Simulation summary

ωB97M-V//r2SCAN+rVV10 run on MgF2(110), ligand transfer F* + Ga(CH3)3 → CH3* + GaF(CH3)2, which hands CH3 to a top Mg atom (originally bonded to 5 F), 1.58 nm² cell (remark: r2SCAN+rVV10 missed its lab check on barriers; a higher saddle may lie on the way; a lower path may exist; no saddle was found; the ligand ends on another atom) finished: overall activation barrier including product desorption (maximum energy increase from any state to a subsequent one) = 2.64 eV
RPBE//r2SCAN+rVV10 run on Ta(110) with its terrace covered by 0.8 F per nm², etch step *Ta + *F → TaF(g) (the Ta is an adatom, and takes F from the terrace), in-plane supercell area: 1.23 nm2 (remark: not checked against measurements; a higher saddle may lie on the way; its electronic state is in doubt) finished: overall activation barrier including product desorption (maximum energy increase from any state to a subsequent one) = 5.23 eV
r2SCAN+rVV10 on rescaled rev-vdW-DF2 geometries run on outward diffusion of Cl at the Ni/Si-terminated NiSi(111) surface, axes b < a < c, 1.3 Cl atoms/nm², from its most stable site 2.15 to 4.3 Å deep to that on the surface (remark: not checked against measurements; a whole plane shifted sideways, so it may depend on the slab's size; metastable, as a structure with a displaced host atom lies over 1 eV lower; the saddle leads to a state with a displaced host atom) finished: zero-point-exclusive overall barrier height = 0.02 eV
RPBE on rescaled rev-vdW-DF2 geometries run on migration of the N atom deeper into Al3Ti at its Al-terminated (110) surface, N coverage 5.7 nm⁻² (4 per cell), least strongly bound atom, lowest-energy subsurface site at depth ≤ 2.15 Å → lowest-energy site at depth 2.15–5 Å, others stay on the surface (remark: not checked against measurements; a lower route may have been missed) finished: zero-point-exclusive overall barrier height = 1.11 eV